DFT results

According to DFT (r2SCAN), a neutral Mg vacancy in MgIr3 [I4/mmm] (32-atom cell) has a mean outward relaxation of the nearest neighbours around the defect of -0.056 Å and a maximum host-atom displacement of 0.062 Å.

According to DFT (r2SCAN), a neutral actinium-on-sodium antisite defect (site 1 of 2) in rhombohedral KNa2AcI6 [R3] (30-atom cell) has a mean outward relaxation of the nearest neighbours around the defect of 0.116 Å and a maximum host-atom displacement of 0.581 Å.

According to DFT (r2SCAN), the neutral francium vacancy in cubic FrSrF3 [Pm-3m] (35-atom cell) has a mean outward relaxation of the nearest neighbours around the defect of 0.209 Å and a maximum host-atom displacement of 0.238 Å.

According to DFT (r2SCAN), the neutral copper vacancy (site 1 of 5) in hexagonal NiCu15 [P-6m2] (48-atom cell) has a mean outward relaxation of the nearest neighbours around the defect of -0.023 Å and a maximum host-atom displacement of 0.026 Å.

According to DFT (r2SCAN), the neutral gallium vacancy (site 1 of 3) in orthorhombic InGa3Al3Sb7 [Imm2] (28-atom cell) has a mean outward relaxation of the nearest neighbours around the defect of -0.205 Å and a maximum host-atom displacement of 0.232 Å.

At the DFT (r2SCAN) level, a neutral Sc-on-Bi antisite in Sc2Cu2Bi [P4/mbm] (30-atom cell) shows a mean outward relaxation of the nearest neighbours around the defect of -0.118 Å and a maximum host-atom displacement of 0.191 Å.

According to DFT (r2SCAN), the neutral selenium vacancy (site 1 of 2) in monoclinic In8Te3Se2S3 [Cm] (48-atom cell) has a mean outward relaxation of the nearest neighbours around the defect of -0.443 Å and a maximum host-atom displacement of 0.763 Å.

At the DFT (r2SCAN) level, the neutral zinc vacancy in cubic ZrZn3 [Pm-3m] (32-atom cell) shows a mean outward relaxation of the nearest neighbours around the defect of 0.072 Å and a maximum host-atom displacement of 0.189 Å.

According to DFT (r2SCAN), a neutral C vacancy (site 2 of 5) in Ti3TaWC5 [R3m] (40-atom cell) has a mean outward relaxation of the nearest neighbours around the defect of 0.090 Å and a maximum host-atom displacement of 0.107 Å.

At the DFT (r2SCAN) level, a neutral molybdenum-on-tungsten antisite defect (site 1 of 3) in trigonal TaW3MoN5 [P3m1] (40-atom cell) shows a mean outward relaxation of the nearest neighbours around the defect of 0.022 Å and a maximum host-atom displacement of 0.025 Å.

At the DFT (r2SCAN) level, the neutral aluminum vacancy (site 5 of 5) in monoclinic In3Al5P6Sb2 [Cm] (48-atom cell) shows a mean outward relaxation of the nearest neighbours around the defect of 0.075 Å and a maximum host-atom displacement of 0.157 Å.

At the DFT (PBEsol) level, a neutral Sn-on-Se antisite (site 1 of 3) in Pb4Sn2Se3Te3 [P1] (24-atom cell) shows a mean outward relaxation of the nearest neighbours around the defect of -0.041 Å and a maximum host-atom displacement of 0.344 Å.

According to DFT (r2SCAN), a neutral Ni vacancy (site 3 of 5) in VNi14Ga [P4/mmm] (32-atom cell) (remark: doubtful) has a mean outward relaxation of the nearest neighbours around the defect of -0.021 Å and a maximum host-atom displacement of 0.033 Å.

According to DFT (r2SCAN), the neutral niobium vacancy (site 5 of 6) in trigonal TaNb6MoC4 [P3m1] (48-atom cell) has a mean outward relaxation of the nearest neighbours around the defect of 0.069 Å and a maximum host-atom displacement of 0.090 Å.

According to DFT (r2SCAN), a neutral Sr vacancy in Sr2Au3ZnGa4 [P-4m2] (40-atom cell) has a mean outward relaxation of the nearest neighbours around the defect of -0.042 Å and a maximum host-atom displacement of 0.203 Å.

At the DFT (r2SCAN) level, the neutral indium vacancy in orthorhombic MgRhIn2 [Cmcm] (24-atom cell) shows a mean outward relaxation of the nearest neighbours around the defect of -0.209 Å and a maximum host-atom displacement of 1.501 Å.

According to DFT (r2SCAN), the neutral nickel vacancy in rhombohedral Ca3MnNiO6 [R-3c] (44-atom cell) (remark: not the ground state) has a mean outward relaxation of the nearest neighbours around the defect of 0.125 Å and a maximum host-atom displacement of 0.168 Å.

According to DFT (r2SCAN), the neutral cobalt vacancy in hexagonal HfCo2Ga [P6_3/mmc] (32-atom cell) has a mean outward relaxation of the nearest neighbours around the defect of -0.027 Å and a maximum host-atom displacement of 0.292 Å.

At the DFT (r2SCAN) level, the neutral cobalt vacancy in orthorhombic ZrCoSi3 [Cmmm] (50-atom cell) shows a mean outward relaxation of the nearest neighbours around the defect of -0.147 Å and a maximum host-atom displacement of 0.161 Å.

According to DFT (r2SCAN), the neutral sulfur vacancy in gunningite (H2ZnSO5) (36-atom cell) has a mean outward relaxation of the nearest neighbours around the defect of -0.183 Å and a maximum host-atom displacement of 0.238 Å.

At the DFT (PBEsol) level, a neutral Mo vacancy in NbWMoCo5 [Amm2] (32-atom cell) shows a mean outward relaxation of the nearest neighbours around the defect of -0.077 Å and a maximum host-atom displacement of 0.308 Å.

According to DFT (r2SCAN), the neutral yttrium vacancy (next to 3 Au and 4 Zn) in orthorhombic Y4Au3Zn [Pmm2] (32-atom cell) has a mean outward relaxation of the nearest neighbours around the defect of -0.058 Å and a maximum host-atom displacement of 0.129 Å.

According to DFT (r2SCAN), a neutral niobium-on-zinc antisite defect in tetragonal NbRh2Zn [I4/mmm] (32-atom cell) has a mean outward relaxation of the nearest neighbours around the defect of 0.021 Å and a maximum host-atom displacement of 0.051 Å.

According to DFT (r2SCAN), a neutral iridium-on-gallium antisite defect (next to 6 Ga and 8 Ir) in orthorhombic HfIr6Ga5 [Immm] (24-atom cell) has a mean outward relaxation of the nearest neighbours around the defect of 0.005 Å and a maximum host-atom displacement of 0.220 Å.